Calculated properties

[PBEsol] tetragonal CuAl2 [I4/mcm], disorder due to antisite defects, LRO parameter 0.51, ordered = 1, random = 0 (remark: the lattice partly rebuilt itself on relaxing; a cell changed shape, which a film might not allow): root-mean-square displacement of the atoms from their lattice sites = 0.62 Å, largest principal strain against the perfect crystal at equal volume (in any cell, uncertain by up to 2 points) = 3.6 %
[PBEsol] tetragonal MoSi2 [I4/mmm], random substitution of silicon by boron, 9% of Si sites, equivalent to 5.8 per 100 total lattice sites: root-mean-square displacement of the atoms from their lattice sites = 0.07 Å, largest principal strain against the perfect crystal at equal volume (in any cell, uncertain by up to 2 points) = 0.7 %